Simulation summary

* amorphous SiO2 slab bearing 4.1 OH per square nanometer of surface, gain peak (mostly the O-H stretch of OH bonded to Si) in the infrared difference spectrum (after less before, reacting groups only, field normal to the surface, 20 cm-1 line width) of the step O-H* + O-MoOCl3* → (O)2MoOCl2* + HCl (earlier: MoOCl4 binds at O-H and loses Cl as HCl), 1.5 nm² supercell: r²SCAN+rVV10 (remark: such values missed their lab check in r2SCAN+rVV10; one small patch, and a learned potential made the glass; the product may have lower forms) band position (harmonic approximation) 3844 1/cm